| compound | symmetry | case | theory | remark | work function [eV] |
|---|---|---|---|---|---|
| Pd5 Sn1 | No. 155 | (101̄0) facet, film thickness 8.3 Å | r2SCAN | - | 4.72 |
| Cu1 Ni2 Ru2 | No. 139 | (110) facet, film thickness 5.5 Å | PBEsol | - | 4.96 |
| Rh1 V4 | No. 12 | (001) facet, film thickness 15.7 Å | HISS | - | 3.93 |
| LaCo2 | P6/mmm | (11-20) surface, 7.8 Å film | HSE06 | doubtful | 2.83 |
| CoSe₂ (cobalt diselenide) | No. 227 | (001) facet, film thickness 9.6 Å | PBEsol | - | 5.21 |
| Au8Al | C2/m | (100) surface, 17.6 Å film | HSE06 | - | 4.76 |
| B2 C1 Rh2 Y1 | No. 139 | (100) facet, film thickness 9.4 Å | r2SCAN | - | 4.22 |
| C1 Nb1 Ru1 Zr1 | No. 187 | (112̄0) facet, film thickness 6.2 Å | HSE06 | - | 3.45 |
| Mn2AlSi | - | (100) film, about 8 Å thick (on the ordered crystal's own axes), with Ga for the outermost Al | HSE06 | doubtful | 4.38 |
| Au2 Mg1 Sc3 | No. 123 | (101) facet, film thickness 13.0 Å | PBEsol | - | 3.76 |
| Ca2 Ir1 Pd1 Zn1 | No. 44 | (100) facet, film thickness 8.3 Å | PBEsol | - | 3.31 |
| Ag1 Au1 In1 Y1 | No. 216 | (110) facet, film thickness 9.7 Å | TM | - | 3.88 |